- Si(001)-2×1 without spectator adsorbates, band of the Ge-Cl stretch of Cl bonded to Ge (one mode per cell) at the reacting site before the step H* + Cl* → HCl(g) (at neighbouring atoms of two dimers in one row (Si-H and Ge-Cl)), 2.4 nm² surface cell: DFT (PBEsol) ⟨d⟩ of the stretching bonds 2.200 Å
- low-cristobalite SiO2(101) (single-silanol coverage: 4.9 nm⁻²), band of the N-C stretch of CH2 bonded to C and N (mixed with the N-C stretch of CH3 bonded to N; skeletal bend at Hf bonded to three N and two O; the higher in wavenumber of 2 such; one mode per cell) at the reacting site after the step O-H* + Hf(NEtMe)4 → O-Hf(NEtMe)3* + HNEtMe, 1.6 nm² surface cell: r²SCAN+rVV10 (remark: the product may have lower forms) ⟨d⟩ of the stretching bonds 1.459 Å, bond-projected interatomic force constant in Cartesian coordinates 18.0 eV/Å², contribution of the assigned motion to the band 25 %
- β-Si3N4(0001) covered with NH2 (6.0 nm⁻²) and NH (6.0 nm⁻²), band of the free N-H stretch of weakly hydrogen-bonded NH2 bonded to Si (one mode per cell) at the reacting site after the step N-HfCl3* + NH3 → N-HfCl2(NH2)* + HCl (earlier: HfCl4 binds at N-H and loses Cl as HCl), 1.5 nm² surface cell: r²SCAN+rVV10 (remark: the product may have lower forms) ⟨d⟩ of the stretching bonds 1.013 Å, bond-projected interatomic force constant in Cartesian coordinates 41.5 eV/Å²
- Ge(100)-(2×1) surface made up of H–Ge–Ge–OH dimers with all OH groups on one side of the row, band of the Ge-O stretch of O bonded to Ge and Mo (mixed with the skeletal bend at Mo bonded to Cl and three O; one mode per cell) at the reacting site after the step O-H* + MoO2Cl2 → O-MoO2Cl* + HCl, 1.3 nm² surface cell: rev-vdW-DF2 (remark: the product may have lower forms) ⟨d⟩ of the stretching bonds 1.858 Å
- hydroxylated α-Al2O3(0001), with 15.3 bridging OH per nm², band of the O-H stretch of OH bonded to two Al (the higher in wavenumber of 2 such; 7 modes per cell), 1.4 nm² cell: rev-vdW-DF2 ⟨d⟩ of the stretching bonds 0.968 Å
- hydroxylated (-111) face of monoclinic-phase HfO2 with singly coordinated OH at 2.3 nm⁻² and bridging OH at 2.3 nm⁻², band of the O-H stretch of OH bonded to Hf (3 modes per cell) at the reacting site before the step O-H* + HfI4 → O-HfI3* + HI, 1.3 nm² surface cell: r²SCAN+rVV10 ⟨d⟩ of the stretching bonds 0.961 Å, bond-projected interatomic force constant in Cartesian coordinates 49.7 eV/Å²